DFT (r2SCAN) run on tantalum(IV) carbide (Fm-3m), V_C–He complex (remark: not checked against measurements) finished: log10 of the vacancies per host atom needed to trap half of the He (100 °C) = -29.5, log10 of the vacancies per host atom needed to trap half of the He (400 °C) = -17.0, log10 of the vacancies per host atom needed to trap half of the He (800 °C) = -11.3
r2SCAN+rVV10 on rescaled r2SCAN geometries run on Ti2N (P42/mnm), He trapped at a vacancy of Ti (remark: not checked against measurements) finished: log10 of the vacancies per host atom needed to trap half of the He (100 °C) = -25.5, log10 of the vacancies per host atom needed to trap half of the He (400 °C) = -13.9, log10 of the vacancies per host atom needed to trap half of the He (800 °C) = -8.6